First-principles data

We ran r2SCAN + Boltzmann transport with a constant mean free path on SrPd2Ge2 (space group #139) (r2SCAN-relaxed structure) (remark: not checked against measurements) and found that its transverse Lorentz-force magnetoresistance Δρ/ρ (mean over three axes, B × MFP = 100 T nm) is 1.3 %, its transverse Lorentz-force magnetoresistance Δρ/ρ (mean over three axes, B × MFP = 1000 T nm) is 35 %, its longitudinal Lorentz-force magnetoresistance Δρ/ρ_0 (three-axis mean, B × mean free path = 100 T nm) is 0.75 % and its longitudinal Lorentz-force magnetoresistance Δρ/ρ_0 (three-axis mean, B × mean free path = 1000 T nm) is 16 %. When the band of the C-H stretch of CH2 bonded to C and N (the higher in wavenumber of 2 such; one mode per cell) at the reacting site after the step O-H* + Hf(NEtMe)4 → O-Hf(NEtMe)3* + HNEtMe on α-cristobalite SiO2(101) with 4.9 single silanols per nm² (1.6 nm² cell) is calculated with rev-vdW-DF2 (remark: such values missed their lab check in r2SCAN+rVV10; the product may have lower forms), the harm. freq. is 2945 1/cm.